Calculated properties

compound	space group	system	theory	result	expt.
SnPtS3Se	C2/m	-	evGW0@r2SCAN	theoretical widest gap near the Fermi level 1.669 eV; theoretical gap between filled and empty levels 1.669 eV	-
GaBPSb	P3m1	neutral gallium self-interstitial (Ga_i), 36-atom cell	LDA	theoretical widest gap near the Fermi level 0.428 eV; theoretical gap between filled and empty levels 0.000 eV	-
scheelite-type BaMoO4	I41/a	-	HSE06	theoretical widest gap near the Fermi level 5.732 eV; theoretical gap between filled and empty levels 5.732 eV	optical gap 4.5 eV (scheelite, powder, ball-milled 5 h at 500 rpm, crystallite size 24 nm, UV-Vis absorption)
AuBiO2	C2/m	-	HSE06	theoretical widest gap near the Fermi level 1.955 eV; theoretical gap between filled and empty levels 1.955 eV	-
AcOBr	P4/nmm	selenium replacing bromine (SeBr), 6.25% Se	HSE06	theoretical widest gap near the Fermi level 3.327 eV; theoretical gap between filled and empty levels 1.581 eV; net spin moment of the cell 1 μB; largest spin moment on one atom 0.488 μB	-
In7GaSe4S4	P1	-	HSE06+D3(BJ)	theoretical widest gap near the Fermi level 1.092 eV; theoretical gap between filled and empty levels 1.092 eV	-
Fr2NaTlF6	Fm-3m	oxygen replacing fluorine (OF), 16.7% O	r2SCAN0	theoretical widest gap near the Fermi level 3.219 eV; theoretical gap between filled and empty levels 0.000 eV; net spin moment of the cell 1 μB; largest spin moment on one atom 0.856 μB	-
BaSrW2O8	I-4m2	neutral oxygen vacancy (VO) (site 2 of 2), 36-atom cell	DD-RSH-CAM+SOC	theoretical widest gap near the Fermi level 4.974 eV; theoretical gap between filled and empty levels 4.974 eV	-
Cu2CdSiS4	Pmn21	zirconium replacing copper (ZrCu), 12.5% Zr	HSE06	theoretical widest gap near the Fermi level 1.048 eV; theoretical gap between filled and empty levels 0.775 eV; net spin moment of the cell 1 μB; largest spin moment on one atom 0.594 μB	undoped Cu2CdSiS4 (wurtz-stannite, Pmn21): band gap 2.45 eV (300 K, indirect)
Rb2As2SSe3	P1	-	LDA	theoretical widest gap near the Fermi level 1.418 eV; theoretical gap between filled and empty levels 1.418 eV	-
CsNa2H3	Immm	-	DD-RSH-CAM	theoretical widest gap near the Fermi level 5.328 eV; theoretical gap between filled and empty levels 5.328 eV	-
Cs2ZnS2	Ibam	neutral He interstitial, 30-atom cell	HISS	theoretical widest gap near the Fermi level 4.147 eV; theoretical gap between filled and empty levels 4.147 eV	-
Sr2ZnTe2F2	P-4m2	cobalt replacing zinc (CoZn), 1 in 4	DD-r2SCANH	theoretical widest gap near the Fermi level 2.590 eV; theoretical gap between filled and empty levels 2.590 eV; net spin moment of the cell 3 μB; largest spin moment on one atom 2.553 μB	-
YCuSe2	P21/c	-	r2SCAN	theoretical widest gap near the Fermi level 1.205 eV; theoretical gap between filled and empty levels 1.205 eV	-
LaCoC2	P41	rhodium replacing cobalt (RhCo), 12.5% Rh	HSE06	theoretical widest gap near the Fermi level 0.266 eV; theoretical gap between filled and empty levels 0.266 eV	-
GeO	-	sheet	HSE06	theoretical widest gap near the Fermi level 3.695 eV; theoretical gap between filled and empty levels 3.695 eV	-